Simulation summary

DFT (r2SCAN) run on MoSeTe (space group Pbca, No. 61), (001)-oriented surface finished: surface formation energy = 0.04 J/m²
r2SCAN+rVV10 run on Bi2F12Hg4Ta (space group P1, No. 1) finished: B_0 = 25 GPa
DFT (r2SCAN) run on Ca3F14H4O12Tm12 (space group P-3m1, No. 164) (remark: 4f moments left out) finished: net spin moment = 0.00 μB/atom
DFT (r2SCAN) run on N7Zr8 (space group C2/m, No. 12), (221)-oriented surface finished: surface formation energy = 1.63 J/m²
r2SCAN+U run on GaO4V (space group P3_121, No. 152) finished: average volume per atom = 15.4 Å³/atom
r2SCAN+rVV10 run on CaIn2P2 (space group P6_3/mmc, No. 194) finished: density ρ = 4.49 g/cc, E_hull (compound itself excluded from the hull) = -68 meV atom⁻¹, E_coh per atom = 3.69 eV/atom
DFT (r2SCAN) run on rocksalt CaO (space group Fm-3m, No. 225) finished: energy released on reaction with ice = 0.52 eV per molecule, first-step mass uptake from ice = 32.1 %
DFT (r2SCAN) run on Li2WN2 (space group P63/mmc), temperature: 300 finished: c-axis lattice thermal conductivity at 300 K from the Boltzmann transport equation with r2SCAN = 12.97 W/m·K
r2SCAN, for the best-conducting or the mean polarisation run on Ca3Si4Y (space group Pmm2, No. 25) (remark: above a zero of ε1 at 1.19 eV that is too damped to count) finished: lowest plasmon energy for the electric field along the most conductive direction or averaged over directions = 13.54 eV
DFT (r2SCAN) run on Ge2N8Ti5 (space group Cmmm, No. 65) finished: middle principal plasma frequency normalised by the highest = 0.82, solar absorptance of a flat surface = 56 %, light transmittance τ_v of a layer of thickness 10 nm under daylight illumination = 50 %, plasmonic FOM (−Re ε/Im ε) at 800 nm = 0.00, power reflection coefficient at 800 nm = 52 %, reflectivity difference ΔR between polarisations at λ = 800 nm = 22 points
DFT-PBEsol run on N2TaTi (space group P6_3/mmc, No. 194), (10-12)-oriented surface finished: surface formation energy = 2.14 J/m²
r2SCAN+U run on Cr2TiV2O10 (space group P21/c), temperature: 300 finished: Γ_4ph/Γ_total of heat-carrying phonons at 300 K (r2SCAN+U, BTE) = 2.6 %, phonon mean free path at 50% cumulative lattice thermal conductivity at 300 K (BTE, r2SCAN+U) = 70.2 nm
r2SCAN+rVV10 run on HgTe2 (space group P3_221, No. 154) finished: net spin moment = 0.00 μB/atom
DFT (r2SCAN) run on Au3P6Si3Sn2 (space group I-43m, No. 217) finished: density ρ = 6.61 g/cc, E_hull (compound itself excluded from the hull) = 6 meV atom⁻¹, E_coh per atom = 3.82 eV/atom
AMSET without the carriers' screening of phonons (r2SCAN's bands fitted to HSE06's, with spin-orbit coupling) run on Cs2Pd3Se6Sn (space group R-3m, No. 166), temperature: 300, bands: hse06, carriers: holes, doping: 19 finished: Seebeck coefficient calculated with AMSET at 300 K and a hole concentration of 10¹⁹ cm⁻³ = 365 uV/K, peak thermoelectric power factor (PF) for holes calculated with AMSET at 300 K = 5.2 μW/(cm K²), doping-optimised p-type AMSET power factor along the most favourable axis at 300 K = 6.9 μW/(cm K²), ratio of the maximum p-type power factor along the best axis to the worst-axis power factor at the same carrier concentration (AMSET, 300 K) = 4.0, ZT_max (p-type, T = 300 K, κ_ph assumed) = 0.14
DFT (r2SCAN) run on ErHgSn (space group P63/mmc), (10-14) surface finished: electron work function = 4.28 eV
DFT (r2SCAN) run on ScMgIr2 (space group Fm-3m) finished: formation energy per atom = -0.77 eV/atom
DFT (r2SCAN) run on Lu3Ga2Al3O12 (space group Ia-3d) finished: orientationally averaged coefficient of linear thermal expansion α_L at 300 K from fully quasiharmonic r²SCAN calculations = 7.2 ×10⁻⁶ K⁻¹, fraction of the positive contribution to thermal expansion canceled by modes with negative Grüneisen parameters at 300 K (r2SCAN) = 0.00 %
DFT (r2SCAN) run on Ag5Au5Rb2 (space group Pmmm, No. 47), (010)-oriented surface finished: surface formation energy = 0.63 J/m²
DFT (r2SCAN) run on Te8S (space group C2) finished: G-modulus = 9 GPa, E = 22 GPa
DFT (r2SCAN) run on B2Cs3O6Sc (space group P2_1, No. 4) finished: G-modulus = 8 GPa, E = 23 GPa
hybrid DFT (HSE06) run on Bi2Cl2IO2 (space group P-1, No. 2) finished: calculated min. direct gap = 2.32 eV
DFT (r2SCAN) run on CuFeNi2 (space group P4/mmm, No. 123) finished: max. atomic moment = 3.19 μB, volume magnetization μ_0M = 1.19 T, unsigned degree of spin polarisation at E_F = 54 %, energetic preference for ferromagnetism over the lowest-lying alternative ordering = 44 meV per magnetic atom
DFT (r2SCAN) run on Cs3I2LiSe2Zn (space group I-4m2, No. 119), (001)-oriented surface finished: surface formation energy = 0.27 J/m²